First-principles data

r2SCAN+rVV10 run on HNMe2 adsorbed on a free monolayer of WS2, not dissociated, surface concentration 0.72E14 cm-2 finished: total Bader charge summed over the adsorbate atoms, net of nuclear charge = 0.03 e, vacuum level shift ΔE_vac due to adsorption = -0.37 eV
HSE06 on r2SCAN+rVV10 geometries run on layered hexagonal GaN co-doped with 16.7 cat% Ca and 16.7 cat% Si, held flat, σ = 0, single SQS configuration, Ga32Ca8Si8N48 (remark: not checked against measurements) finished: energy difference from the wurtzite phase, E − E_wurtzite = 419.9 meV per formula unit
PBE0-D3(BJ) run on gas-phase reaction WCl2(NH2)4 → WCl2(NH2)3 + NH2 (remark: not checked against measurements) finished: DH_298 (bond dissociation enthalpy) = 188.6 kJ/mol, entropy of reaction, ΔS_rxn (T = 298 K, P = 1 bar) = 164 J/(mol K)
r2SCAN run on O vacancy plus added NH near the interface between amorphous HfO2 and the amorphous In2O3 beneath it, in the amorphous In2O3, 2.4 Å away from interface 1 (remark: one site in one model; a lower structure may be missing; not checked against measurements) finished: energy gained on binding a free NH radical with the Fermi level at the bottom of the amorphous In2O3 conduction band = 1.87 eV
HSE06 run on regular C-C bond with added 2 H near the interface of SiO2 on the polar faces of 4H-SiC (model 4), Si-face (0001) 4H-SiC under study at interface 1 with SiO2, defect depth 1.1 Å in the 4H-SiC (remark: one site in one model; the defect moves or rebonds away from this site; this method missed its lab check) finished: (+2/0) charge transition level above the VBM of 4H-SiC = 0.42 eV
PBE0-D3(BJ)//ωB97X-D3(BJ) run on the gas-phase dissociative ionization e⁻ + Ti(NMe2)2(OH) → Ti(NMe2)2 + OH⁺ + 2 e⁻ (remark: not checked against measurements) finished: reaction threshold energy from thermochemistry at 0 K = 18.06 eV
r2SCAN with a full core hole run on amorphous In-Zn oxide (In:Zn = 1:3), O atom (neighbours Zn at 2.00 Å (which has 4 O), Zn at 2.01 Å (5 O), In at 2.17 Å (5 O), Zn at 2.20 Å (5 O)), defect-free, quenched sample 2, 1 eV broadening, energy scale calibrated to ZnO's measured peak (remark: not checked against measurements; a learned potential made the glass) finished: cross section at the 1st of 3 maxima in the O K-edge NEXAFS spectrum = 0.91 Mb, maximum cross-section σ_max of O K-edge absorption peak 2 of 3 = 0.91 Mb, peak absorption cross section σ_peak at the oxygen K edge (3rd peak out of 3) = 0.38 Mb
HSE06-D3(BJ)//r2SCAN+rVV10 run on a-SiO2 (4.1 OH/nm²), reaction [C7H17NO2Si]H* + MoCl5 → [C7H17NO2Si]MoCl4* + HCl at a full inhibitor layer of (3-aminopropyl)triethoxysilane (bound by APTES + H* → SiC7H18NO2* + C2H6O; 1.4 per nm²), 1.45 nm² supercell (remark: not checked against measurements; one patch of a glass that a learned potential made; the slab has a lower form) finished: energy of the adsorbed products relative to the separated reactants = -0.76 eV